[HSE06] zinc-blende gallium(III) nitride (space group No. 216), Sn_Ga: charge-state transition level (0/1+) referenced to the VBM = 2.98 eV, charge-state transition level (0/1+) under the CBM = 0.03 eV
[r2SCAN+rVV10 with HSE06 band edges] tellurite (tellurium dioxide), Li_i (remark: further charges may be stable): charge-state transition level (0/1+) referenced to the VBM = 2.95 eV, charge-state transition level (0/1+) under the CBM = 0.34 eV
[HSE06] Ge(SeO3)2 (space group No. 14), Cl_O, 4e (0.29, 0.71, 0.59): charge-state transition level (0/1+) referenced to the VBM = 2.85 eV, charge-state transition level (0/1+) under the CBM = 2.98 eV, charge-state transition level (1-/0) referenced to the VBM = 4.08 eV, charge-state transition level (1-/0) under the CBM = 1.75 eV
[HSE06] ScInTe3 (space group No. 36), H_i: charge-state transition level (1-/1+) referenced to the VBM = 0.95 eV, charge-state transition level (1-/1+) under the CBM = 0.21 eV
[r2SCAN with HSE06 band edges] olivine-type Mg2SiS4 (space group Pnma), Si on Mg's site, site 4a at 0 0 0: charge-state transition level (1+/2+) referenced to the VBM = 1.64 eV, charge-state transition level (1+/2+) under the CBM = 2.39 eV, charge-state transition level (0/1+) referenced to the VBM = 1.95 eV, charge-state transition level (0/1+) under the CBM = 2.08 eV
[DD-RSH-CAM] ZnBeGe2N4 (space group No. 82), C_N: charge-state transition level (0/1+) referenced to the VBM = 0.26 eV, charge-state transition level (0/1+) under the CBM = 4.10 eV, charge-state transition level (1-/0) referenced to the VBM = 1.97 eV, charge-state transition level (1-/0) under the CBM = 2.39 eV
[r2SCAN+rVV10 with HSE06 band edges] C20H14O2 (space group P-1), H vacancy, site 2i at 0.46 0.85 0.29: charge-state transition level (0/1+) referenced to the VBM = 0.95 eV, charge-state transition level (0/1+) under the CBM = 2.62 eV, charge-state transition level (1-/0) referenced to the VBM = 3.13 eV, charge-state transition level (1-/0) under the CBM = 0.44 eV
[HSE06] La3AlO6 (space group Cmc21), N on O's site, site 4a at 0 0.45 0.69 (remark: further charges may be stable): charge-state transition level (1-/0) referenced to the VBM = 2.46 eV, charge-state transition level (1-/0) under the CBM = 3.34 eV
[r2SCAN+rVV10 with HSE06 band edges] pentacene (C22H14) (space group No. 4), V_H, Wyckoff site 2a, x = 0.28, y = 0.11, z = 0.93: charge-state transition level (1-/0) referenced to the VBM = 2.49 eV, charge-state transition level (1-/0) under the CBM = 0.48 eV
[r2SCAN+rVV10 with HSE06 band edges] In4As3P (space group No. 25), P_In, Wyckoff site 1a, x = 0, y = 0, z = 0 (remark: further charges may be stable): charge-state transition level (1+/2+) referenced to the VBM = 0.60 eV, charge-state transition level (1+/2+) under the CBM = 0.03 eV
[DD-RSH-CAM] neodymium iodate (Nd(IO3)3) (space group No. 14), F_O, 4e (0.13, 0.6, 0.49) (remark: 4f levels left out): charge-state transition level (1-/1+) referenced to the VBM = 3.42 eV, charge-state transition level (1-/1+) under the CBM = 2.88 eV
[r2SCAN with HSE06 band edges] barium yttrium oxide (BaY2O4) (space group No. 62), V_O, Wyckoff position 4c at (0.07, 0.25, 0.57) (remark: further charges may be stable): charge-state transition level (1+/2+) referenced to the VBM = 3.07 eV, charge-state transition level (1+/2+) under the CBM = 1.77 eV, charge-state transition level (0/1+) referenced to the VBM = 4.26 eV, charge-state transition level (0/1+) under the CBM = 0.58 eV
[r2SCAN+rVV10 with HSE06 band edges] C4H8Li2O8 (space group No. 2), F_O, Wyckoff site 2i, x = 0.34, y = 0.23, z = 0.47: charge-state transition level (0/1+) referenced to the VBM = 3.70 eV, charge-state transition level (0/1+) under the CBM = 2.75 eV
[r2SCAN with HSE06 band edges] Sc4C3 (space group No. 220), Hf_Sc (remark: further charges may be stable): charge-state transition level (0/1+) referenced to the VBM = 1.01 eV, charge-state transition level (0/1+) under the CBM = 0.00 eV
[r2SCAN with HSE06 band edges] BiAl2S4 (space group P4/nnc), S vacancy: charge-state transition level (0/2+) referenced to the VBM = 1.67 eV, charge-state transition level (0/2+) under the CBM = 1.71 eV, charge-state transition level (1-/0) referenced to the VBM = 2.55 eV, charge-state transition level (1-/0) under the CBM = 0.82 eV
[DD-RSH-CAM] K2Ge(IO3)6 (space group R-3), O vacancy, site 18f at 0.06 0.54 0.12 (remark: further charges may be stable): charge-state transition level (0/2+) referenced to the VBM = 2.54 eV, charge-state transition level (0/2+) under the CBM = 3.28 eV
[DD-RSH-CAM] yttrium metaborate (YB3O6) (space group No. 72), Cl_O, crystallographic position 8j, x/a = 0.07, y/b = 0.16, z/c = 0: charge-state transition level (1-/1+) referenced to the VBM = 6.46 eV, charge-state transition level (1-/1+) under the CBM = 2.68 eV
[r2SCAN with HSE06 band edges] BiRhO3 (space group No. 62), V_Bi (remark: further charges may be stable): charge-state transition level (3-/2-) referenced to the VBM = 0.08 eV, charge-state transition level (3-/2-) under the CBM = 1.63 eV
[HSE06] GaAl7O12 (space group R-3), Mg on Ga's site (remark: further charges may be stable): charge-state transition level (0/1+) referenced to the VBM = 0.39 eV, charge-state transition level (0/1+) under the CBM = 7.06 eV, charge-state transition level (1-/0) referenced to the VBM = 0.67 eV, charge-state transition level (1-/0) under the CBM = 6.78 eV
[r2SCAN+rVV10 with HSE06 band edges] K2LiInAs2 (space group No. 64), vanadium on the lithium site: charge-state transition level (1+/2+) referenced to the VBM = 0.46 eV, charge-state transition level (1+/2+) under the CBM = 0.95 eV, charge-state transition level (0/1+) referenced to the VBM = 1.27 eV, charge-state transition level (0/1+) under the CBM = 0.14 eV
[HSE06] barium zinc fluoride (BaZnF4) (space group No. 36), H_i: charge-state transition level (1-/1+) referenced to the VBM = 4.92 eV, charge-state transition level (1-/1+) under the CBM = 2.21 eV
[HSE06] MgZnO2 (space group No. 156), F_O, Wyckoff site 1a, x = 0, y = 0, z = 0.61: charge-state transition level (0/1+) referenced to the VBM = 3.46 eV, charge-state transition level (0/1+) under the CBM = 0.08 eV
[HSE06] Mg3CdTe4 (space group No. 115), V_Cd (remark: further charges may be stable): charge-state transition level (0/2+) referenced to the VBM = 0.66 eV, charge-state transition level (0/2+) under the CBM = 2.11 eV, charge-state transition level (1-/0) referenced to the VBM = 1.00 eV, charge-state transition level (1-/0) under the CBM = 1.78 eV, charge-state transition level (2-/1-) referenced to the VBM = 1.12 eV, charge-state transition level (2-/1-) under the CBM = 1.65 eV
[HSE06] Ca5Si2N6 (space group No. 12), V_Ca, Wyck. 4h, x/a = 0, y/b = 0.24, z/c = 0.5: charge-state transition level (2-/1-) referenced to the VBM = 0.65 eV, charge-state transition level (2-/1-) under the CBM = 3.07 eV
[DD-RSH-CAM] zinc diselenite (ZnSe2O5) (space group No. 60), V_O, on the 8d position, fractional coordinates 0.2, 0.21, 0.16 (remark: further charges may be stable): charge-state transition level (1+/2+) referenced to the VBM = 2.22 eV, charge-state transition level (1+/2+) under the CBM = 3.39 eV, charge-state transition level (0/1+) referenced to the VBM = 2.41 eV, charge-state transition level (0/1+) under the CBM = 3.20 eV
[r2SCAN with HSE06 band edges] P2Te2O9 (space group Cc), F on O's site, site 4a at 0.07 0.09 0.17 (remark: further charges may be stable): charge-state transition level (0/1+) referenced to the VBM = 3.77 eV, charge-state transition level (0/1+) under the CBM = 1.30 eV, charge-state transition level (1-/0) referenced to the VBM = 3.80 eV, charge-state transition level (1-/0) under the CBM = 1.27 eV
[PBE0] CaF2 (space group Fm-3m), O on F's site next to interstitial F (remark: O_F–F_i(+1) has rearranged away from the named sites): charge-state transition level (0/1+) referenced to the VBM = 2.07 eV
[HSE06] sphalerite (zinc sulphide), H_S: charge-state transition level (1-/1+) referenced to the VBM = 2.57 eV, charge-state transition level (1-/1+) under the CBM = 0.80 eV
[HSE06] Hf2ON2 (space group No. 139), C_O: charge-state transition level (0/2+) referenced to the VBM = 0.21 eV, charge-state transition level (0/2+) under the CBM = 2.81 eV, charge-state transition level (1-/0) referenced to the VBM = 2.31 eV, charge-state transition level (1-/0) under the CBM = 0.72 eV
[DD-RSH-CAM] Ba3Bi2(PO4)4 (space group No. 15), V_O, 8f site at (0.07, 0.32, 0.4): charge-state transition level (0/2+) referenced to the VBM = 4.71 eV, charge-state transition level (0/2+) under the CBM = 2.69 eV
[r2SCAN] 4H-silicon carbide, Al_Si–Mg_Si center: charge-state transition level (1-/0) referenced to the VBM = 0.36 eV, charge-state transition level (2-/1-) referenced to the VBM = 0.76 eV, charge-state transition level (3-/2-) referenced to the VBM = 1.50 eV
[DD-RSH-CAM] BaLa2O4 (space group Fd-3m), interstitial H: charge-state transition level (1-/1+) referenced to the VBM = 4.62 eV, charge-state transition level (1-/1+) under the CBM = 1.59 eV